DFT results

Cu3Au intermetallic (space group Pm-3m, cubic), (111) superlattice intrinsic stacking fault, translation 1/3[-1-12], biaxial ε_∥ = −2% (compressive); RPBE on r2SCAN geometries (remark: the same calculation in r2SCAN missed its lab check); planar fault energy 31.9 mJ/m²
SiC (space group P6_3mc, hexagonal), (4,2) single Shockley-type stacking fault on (0001), 6H crystal, layers counted towards the silicon face in Zhdanov notation, mobile electrons at 10×10²⁰ e⁻/cm³; PBEsol on r2SCAN geometries (remark: not checked against measurements); planar fault energy -22.7 mJ/m²